DFT results

Mg2 N2 Sr1 [P-3m1, No. 164]; HSE06 hybrid DFT; theoretical least direct gap 2.91 eV
HfW2O8 [P-31c]; r2SCAN+rVV10; net magnetic moment 0.00 μB per atom
indium mononitride [P4_2/mnm, No. 136]; HSE06 hybrid DFT; theoretical band gap 0.78 eV [experiment: InN (P63mc): band gap = 0.7 eV (300 K, direct)]
Au3 Cr7 O12 [P-31m, No. 162]; r2SCAN+U; volume 11.2 Å³ per atom
Bi1 Cs4 In1 Te3 Zn1 [Pma2, No. 28]; HSE06 hybrid DFT; net magnetic moment 0.00 μB per atom
F6 N1 O1 Sb1 [I2_13, No. 199]; HSE06 hybrid DFT; theoretical least direct gap 5.39 eV
Be3N2 [Ia-3]; r2SCAN meta-GGA; lowest optical vibration at Γ 399 cm⁻¹; highest vibration at Γ, without the longitudinal shift 1006 cm⁻¹
Al1 Li1 O4 Ti1 [P4_322, No. 95]; r2SCANh; formation energy -3.13 eV per atom
Ni2 Si2 Th1 [I4/mmm, No. 139], spin-orbit: if heavy; Ziman's formula (on r2SCAN's electron-phonon coupling, with PBEsol's spin-orbit correction); rise of the phonon-limited resistivity with temperature at 300 K in r2SCAN, with any correction for spin-orbit coupling 0.369 % per K
Be4 C1 Mg2 O4 [I4/mmm, No. 139]; HSE06 hybrid DFT; theoretical least direct gap 3.37 eV
Al2 Be3 Cu1 [P6_3/mmc, No. 194]; anisotropic Eliashberg theory in r2SCAN; superconducting temperature by anisotropic Eliashberg theory in r2SCAN 0.6 K
Bi3 Ge2 O18 Pd1 Sb3 [P312, No. 149]; r2SCAN+rVV10 with the gap of HSE06, with independent particles; film's extinction coefficient k at 193 nm 1.14; film's refractive index n at 193 nm 2.28
Ba6AuIn7O16 [I-42d]; r2SCAN meta-GGA; net magnetic moment 0.00 μB per atom
Ga2 La1 O6 Y1 [R3, No. 146]; r2SCAN meta-GGA (remark: without LO-TO splitting); highest zone-center phonon frequency 711 cm⁻¹
Mn4Ni2Al3 [I4/mmm]; r2SCAN meta-GGA; largest atomic moment 3.75 μB; magnetisation 0.00 T; size of the spin polarisation at Fermi level 0.00 %
WRe14Ru [P-6m2]; r2SCAN meta-GGA; shear modulus 175 GPa; Young's modulus 454 GPa
Pb2 Pd3 Sb1 [P6_3/mmc, No. 194]; r2SCAN, intrinsic part, bands filled at 300 K; spin Hall conductivity in r2SCAN 277 ħ/e S/cm; spin Hall conductivity in r2SCAN with the spin along its own flow 318 ħ/e S/cm
(11-1)-oriented Hg1 O5 Ti2 surface [P-1, No. 2]; r2SCAN meta-GGA; surface energy 0.46 J/m²
Pb2 Se5 [C2, No. 5]; r2SCAN+rVV10; formation energy -0.34 eV per atom
Zn2Sn2AsP3 [C2], (001) surface; r2SCAN meta-GGA; surface energy 0.76 J/m²
Cd3 Cu1 Pd5 [I4mm, No. 107]; r2SCAN meta-GGA; volume 15.8 Å³ per atom
B1 Mg2 Rh2 [I4/mmm, No. 139]; DFT (PBEsol); volume 13.8 Å³ per atom
Ti2Ta2O9 [C2/m], temperature: 300; r2SCAN meta-GGA; lattice thermal conductivity along c at 300 K by the Boltzmann equation in r2SCAN 3.72 W/(m K)
YAu8Sc7S16 [Pm]; r2SCANh; theoretical band gap 2.38 eV
Be1 Si1 Te1 Zr2 [P-6m2, No. 187], spin-orbit: if heavy; Ziman's formula (on r2SCAN's electron-phonon coupling, with PBEsol's spin-orbit correction); rise of the phonon-limited resistivity with temperature at 300 K in r2SCAN, with any correction for spin-orbit coupling 0.398 % per K
Ge1 Nb2 O12 Sr1 Th2 [C2/c, No. 15]; r2SCAN meta-GGA; volume 13.4 Å³ per atom
Rh1 Se1 Si1 [P2_13, No. 198]; r2SCAN+rVV10; volume 17.0 Å³ per atom
Ac2 Be2 O5 [C2/c, No. 15]; HSE06 hybrid DFT; theoretical band gap 5.82 eV
(100)-oriented Co1 Mn4 N5 surface [I4/m, No. 87]; r2SCAN meta-GGA; work function 3.97 eV
Al1 Ca1 Si2 Y1 [Pnma, No. 62]; phonons alone in r2SCAN, at 300 K; mean free path of electrons at 300 K in r2SCAN 12.5 nm
L21 Co2TaGa; r2SCAN meta-GGA; largest atomic moment 1.16 μB; magnetisation 0.45 T; size of the spin polarisation at Fermi level 100 %; lead of parallel spins over the best other order 130 meV per magnetic atom
MgCrRhS4 [Imma]; r2SCAN meta-GGA; density 3.92 g/cm³; energy above competing phases 26 meV/atom; cohesive energy 4.27 eV/atom